First-principles data

With r2SCAN, we obtain for V_O–N complex near the a-Al<sub>2</sub>O<sub>3</sub>/a-InGaZnO<sub>4</sub> interface (6.4 Å deep in a-InGaZnO<sub>4</sub>, measured from interface 1) (remark: one site in one model; not checked against measurements) a dissociation energy for release of a free N atom, defect charge q = 0 in both initial and final states of 3.32 eV.

With HSE06, we obtain for oxygen-vacancy–nitrogen complex near the amorphous SiO<sub>2</sub>/amorphous InGaZnO<sub>4</sub> interface (model no. 2) (0.5 Å deep in a-InGaZnO<sub>4</sub>, measured from interface 2) (remark: one site in one model; the defect moves or rebonds away from this site; a lower structure may be missing; not checked against measurements) a binding energy of N relative to a free N atom (positive if bound), Fermi level at the CBM of amorphous InGaZnO<sub>4</sub> of 4.89 eV.